| Formula | Symmetry | Functional | Volume magnetization μ_0M [T] | P(E_F) [%] |
|---|---|---|---|---|
| tetragonal Hf₈Ti₂FeSb₅ (hafnium titanium iron antimonide) | I422 | r2SCAN | 0.076 | -20 |